First-principles data

According to r2SCAN meta-GGA, triclinic Ni7PdPt4 (P-1, No. 2) has a Ni–Pt nearest-neighbor distance of 2.53 Å, a minimum Ni–Ni interatomic distance of 2.56 Å and a Ni–Pd nearest-neighbor distance of 2.60 Å.